formula  symmetry  theory  effective hole mass parallel to a [mₑ]  b-axis hole mass m<sub>h</sub>,b [mₑ]  c-axis hole mass m<sub>h</sub>,c [mₑ]
orthorhombic Co<sub>2</sub>O<sub>4</sub>Sr  Pmmn  r²SCAN+U  2.8  3.3  4.7